Calculated properties

[r2SCAN meta-GGA] Ni2IrSn in P4/mmm: calculated band gap with spin-orbit coupling = 0.00 eV
[r2SCAN meta-GGA] Co5AuS8 in No. 216: states at the Fermi level per eV per atom of its element (Au 5d) = 0.24, states at the Fermi level per eV per atom of its element (Co 3d) = 0.32, states at the Fermi level per eV per atom of its element (S 3p) = 0.26
[HSE06 hybrid DFT] Yb6NpO12 in No. 148: calculated least direct gap = 3.66 eV
[r2SCAN meta-GGA] Ti7NbN8 in No. 225: shear modulus = 196 GPa, Young's modulus = 484 GPa, Poisson ratio = 0.23, density = 5.81 g/cm³, hydrostatic bulk modulus = 301 GPa, universal anisotropy index = 0.18
[r2SCAN meta-GGA] Mg2Ag5Ga5 in No. 12: interband ε2 (0.5 eV) = 148, interband ε2 (0.75 eV) = 86, interband ε2 (1 eV) = 49, interband ε2 (1.25 eV) = 33, interband ε2 (1.5 eV) = 25, interband ε2 (2 eV) = 19
[r2SCAN+rVV10] C10H13BrN2O4 in No. 4: volume = 10 Å³ per atom
[r2SCAN meta-GGA] Y2Pt3GaGe4 in No. 115: permittivity at 633 nm (ε1) = 2.8, permittivity at 633 nm (ε2) = 19
[r2SCAN meta-GGA] Ba2Mg7 in No. 166: mean Bader basin volume (Ba) = 33.5 Å³, mean Bader basin volume (Mg) = 30.2 Å³